* aluminum antimonide (AlSb) (F-43m), [100] tensile deformation with full transverse and shear relaxation: r2SCAN meta-GGA transverse strain (along [010], at 15% tensile strain) -3.6 %, transverse strain (along [010], at 17.5% tensile strain) -3.9 %, transverse strain (along [010], at 20% tensile strain) -4.2 %, transverse strain (along [010], at 22.5% tensile strain) -4.5 %, transverse strain (along [010], at 25% tensile strain) -4.8 %, transverse strain (along [010], at 27.5% tensile strain) -5.1 %
* wurtzite GaN (P63mc), Al on Ga's site next to interstitial N, charge +3, C3v symmetry, local vibrational mode: the highest of 6, mainly a stretch of N-N: r2SCAN meta-GGA harmonic wavenumber 2143 cm-1, harmonic wavenumber (72-site cell, one k-point) 2160 cm-1, harmonic wavenumber (¹⁵N in place of ¹⁴N at the defect's N) 2106 cm-1, harmonic wavenumber (¹⁵N in place of ¹⁴N at an N 1.12 Å from the defect's N) 2108 cm-1
* additional H atom in a-Ta<sub>50</sub>C<sub>25</sub>N<sub>25</sub>, averaged over the simulated samples, no tunneling contribution: r²SCAN + harmonic transition-state theory (remark: not checked against measurements; the chain of hops may not join up in DFT; a cell of the glass isn't fully settled; the settled glass's own saddles weren't calculated, which makes the barrier unsure; for H in metallic glasses such barriers are mostly above the measured ones; a learned potential made the glass; may be off by several orders of magnitude) log10 of the diffusivity in m²/s (25 °C) -32.8, log10 of the diffusivity in m²/s (100 °C) -27.4, log10 of the diffusivity in m²/s (400 °C) -18.0
* amorphous In-Zn mixed oxide with a molar In-to-Zn ratio of 2:1, O atom (bonded to 4 In; 3.81 Å from the defect) at interstitial H (charge +1; as a hydroxyl; nearest metals In at 2.6 Å, In at 2.7 Å, In at 2.8 Å, In at 2.9 Å and In at 3.0 Å): r2SCAN meta-GGA (remark: not checked against measurements; a learned potential made the glass; without the cell's charged background, about 0.2 eV higher per unit of positive charge; with the core hole its sign may differ) initial-state O 1s binding-energy shift (relative to its element's mean in the defect-free film) 0.06 eV, initial-state O 1s binding-energy shift (relative to the same atom without the defect) -0.16 eV